orthorhombic Zn₃Mn₂O₅ (Cmc2₁), face: (1 0 0) | r²SCAN | surface energy of the lowest termination of (100): 1.12 J/m²